First-principles data

LDA gives L12 TiCo3 (-3.6% biaxial strain parallel to (111)) a D(E) averaged from about 0.2 eV below to about 0.2 eV above EF of 1.238 states/eV per atom, an average band velocity magnitude at EF of 2.587 10⁵ m/s, a largest atomic spin magnetic moment of 0.000 μ_B, a strain energy of 56.06 meV atom⁻¹ and a mean biaxial stress (tension positive) of -25.27 GPa.
HSE06 gives ZrTiZn (I4mm) (on the lattice of ZrTiAg) a lowest q = 0 optical phonon frequency ν_opt (minus sign if imaginary) of 145.1 cm⁻¹.